Compound; Space group; Functional; Result
RbAuSe; Cmcm; r2SCAN+rVV10; "shear modulus G 8 GPa; E-modulus 21 GPa"
Na₂UTiO₆; R3; r²SCAN; incompressibility 79 GPa
Ni21Sn2B6; Fm-3m; r²SCAN; magnetic moment per atom 0.06 μB per atom
ilmenite-type CuVO₃ (0001) surface; R3̄; the study of adsorption in HSE06+D4 (starting from r2SCAN's structures); ΔE_H* (HSE06+D4) -0.87 eV